First-principles data

Compound; Symmetry; System; Method; Density of states within about 0.4 eV of the Fermi level [states/eV per atom]
MoGeSi; P21/m; +1% uniaxial strain along [100]; DFT (PBEsol); 0.139